Q: What does DFT (r2SCAN) give for orthorhombic Bi1 La2 Te1 (Cmme) (biaxially strained by -0.75% in the (001) plane)?
A: The longest Te–X distance (X = first-shell neighbor) is 3.296 Å and the strain along the (001) plane normal is 0.593 %.

Measurements on unstrained ZnSiP2 (I-42d) find a smallest direct gap of 2.96 eV (298 K) and a hole mass of 0.4 m_e (300 K, Hall effect).
Task: estimate the hybrid DFT (HSE06) result for chalcopyrite zinc silicon phosphide (I4̄2d) (biaxially strained by -1.6% in the (001) plane).
Answer: computed smallest direct gap 2.177 eV, reciprocal of the direction-averaged inverse hole effective mass 0.290 m0, E_strain 4.592 meV per atom and average in-plane stress (σ_xx + σ_yy)/2 (tensile > 0) -2.457 GPa